Computed values

When the (110) surface of Y4AgAl3 in P4/mmm (7.5 Å film) is calculated with EV93, the work function Φ is 3.19 eV. When a film with its surfaces parallel to the (0001) planes of Mg4PdAu2 (approximately 15 Å thick, indexed in the ordered unit cell, with Ag on the outermost Mg sites) is calculated with DFT-r2SCAN, the work function Φ is 3.90 eV. When the (101) surface of Co4PdAl5 in P4/mmm (11.0 Å film) is calculated with DFT-PBEsol (remark: doubtful: the differences between the cells may be largely numerical noise or rounding), the work function Φ is 4.15 eV. We ran SOGGA on the (010) surface of La3Pd2Sn4 in C2/m (7.0 Å film) and found that its work function Φ is 3.64 eV. When hexagonal Ag5Al(10-10) surface in #189 (8.6 Å thick) is calculated with DFT-HSE06, the work function Φ is 4.30 eV. We ran DFT-r2SCAN on a film with its surfaces parallel to the (110) planes of Ba2Zn (≈12 Å thick, Ba → Hf substitution at the outermost Ba sites) and found that its work function Φ is 3.61 eV. We ran DFT-HSE06 on the (001) surface of VMo11 in Immm (6.6 Å film) and found that its work function Φ is 4.85 eV. We ran DFT-HSE06 on a film with its surfaces parallel to the (010) planes of TaPt2Si3 (ca. 9 Å thick, in the ordered crystal's own setting) and found that its work function Φ is 4.12 eV. When the (10-10) surface of MgLaAg2 in P63/mmc (8.3 Å film) is calculated with TM, the work function Φ is 3.21 eV. When the (001) surface of Ti2Sn in Cmcm (4.4 Å film) is calculated with DFT-r2SCAN, the work function Φ is 4.15 eV. When the (100) surface of MgY2Cu2 in P4/mbm (11.4 Å film) is calculated with HISS+SOC, the work function Φ is 3.18 eV. We ran HSE12 on rhombohedral Fe3Ga2(11-20) surface in #166 (8.1 Å thick) (remark: doubtful: the cells may be in different spin or electronic states, so their differences needn't come from the stated change) and found that its work function Φ is 4.53 eV. We ran DFT-PBEsol on the (110) surface of TiCo2Si in Fm-3m (8.0 Å film) and found that its work function Φ is 4.43 eV. When tetragonal Sc4O5(001) surface in #87 (6.5 Å thick) is calculated with DFT-r2SCAN, the work function Φ is 1.50 eV. We ran MS-PBEl on rhombohedral Y2TeS(11-20) surface in #160 (9.9 Å thick) and found that its work function Φ is 3.08 eV. We ran DFT (LDA) on hexagonal Mg2NiSi(11-20) surface in #194 (4.1 Å thick) and found that its work function Φ is 3.83 eV.